Simulation summary

low-density amorphous structure of InGaZnO4 at 5.53 grams per cubic centimetre, O atom (bonded to 1 In, 1 Ga and 1 Zn; 3.25 Å from the defect) at interstitial H (charge +1; as a hydroxyl; nearest metals Zn at 2.5 Å, Ga at 2.7 Å, In at 2.8 Å, Zn at 2.9 Å and Zn at 3.0 Å); HSE06 on r2SCAN geometries (remark: such values missed their lab check; a learned potential made the glass; the sign means little, as η is near 1); quadrupole coupling C_Q of ¹⁷O 4.72 MHz